LaAuN in P4/nmm, #129 by DFT (r2SCAN) -> density of states at the Fermi level 0.27 per eV per atom
YNiCu in P-6m2, #187 by DFT (r2SCAN) -> density of states at the Fermi level 0.71 per eV per atom
ScPt3Si2 in C2/m by DFT (r2SCAN) -> density of states at the Fermi level 0.41 per eV per atom
CuMnPtO6 in C2/c, #15 by r²SCAN+U -> density of states at the Fermi level 0.25 per eV per atom
Sc4TiTa3N8 in R-3m, #166 by DFT (r2SCAN) -> density of states at the Fermi level 0.34 per eV per atom
PbMo6Se8 in R-3, #148 by DFT (r2SCAN) -> density of states at the Fermi level 0.47 per eV per atom
Eu3InO in Pm-3m, #221 by r²SCAN+rVV10 -> density of states at the Fermi level 1.80 per eV per atom
BaCu2Sn in P6_3/mmc, #194 by DFT (r2SCAN) -> density of states at the Fermi level 0.36 per eV per atom